First-principles data

| Crystal | Symmetry | Case | Theory | V/N [Å³/atom] |
|---|---|---|---|---|
| Al$_2$NiRu | P4mm | ε_[001] = +0.5%, uniaxial | RPBE | 13.1 |